1. SiCl4 on the unpassivated, Ti-terminated (111) surface of TiN, coverage 1.08 per nm², intact: r²SCAN+rVV10 (remark: the slab's magnetism is unchecked; the slab's magnetism is probably much exaggerated; at best metastable, as a reacted form is lower in r2SCAN+rVV10) Bader charge on the adsorbate (net, positive for electron loss) -0.45 e, change in surface work function due to the adsorbate -0.92 eV, magnitude of the net Hirshfeld spin moment on the adsorbate 0.34 μ_B
2. COOH adsorbed on Rh(111) precovered with 9.9 CO per nm², 1.01 nm² cell: rev-vdW-DF2 Bader charge on the adsorbate (net) -0.21 e, ΔΦ (after minus before adsorption) -0.11 eV, highest harmonic vibrational frequency of the adsorbate 3551 cm-1
3. atomic N adsorbed on Ni/Si-terminated NiSi(010) (axes b < a < c): rev-vdW-DF2 Bader charge on the adsorbate (net) -1.89 e, change in work function due to adsorption of one adsorbate per 1.16 nm² -0.01 eV, highest harmonic vibrational frequency of the adsorbate 729 cm-1
4. Ta(CH3C(CH2)(CH3)N)(ads) on TaSi2(10-12) with outermost Si layer: rev-vdW-DF2 Bader charge on the adsorbate (net) -0.37 e, change in work function due to adsorption of one adsorbate per 1.53 nm² -0.50 eV, highest harmonic vibrational frequency of the adsorbate 3013 cm-1
5. TaCl5 adsorbed on Ir(111), with a quarter layer of O in fcc hollows (2×2), coverage 0.98 per nm², intact: r²SCAN+rVV10 (remark: at best metastable, as a reacted form is lower in r2SCAN+rVV10; a bond of the surface opens) Bader charge on the adsorbate (net, positive for electron loss) 0.09 e, change in surface work function due to the adsorbate 0.64 eV
6. SiF4 adsorbed on F-terminated Si(100)-(2×1) with one F per dimer atom, coverage 0.85 per nm², intact: r²SCAN+rVV10 Bader charge on the adsorbate (net, positive for electron loss) -0.01 e, vacuum level shift ΔE_vac due to adsorption -0.01 eV
7. SiF2 adsorbed on bare CoSi2(111), ending in a Si-Co-Si trilayer, coverage 0.91 per nm², intact: r²SCAN+rVV10 Bader charge on the adsorbate (net, positive for electron loss) 0.16 e, change in surface work function due to the adsorbate 0.14 eV
8. Ru(PF3)3 on Ru(0001): rev-vdW-DF2 (remark: some starts fell apart, so it may be short-lived) Bader charge on the adsorbate (net) -0.26 e, change in work function due to adsorption of one adsorbate per 1.59 nm² 0.28 eV, highest harmonic vibrational frequency of the adsorbate 855 cm-1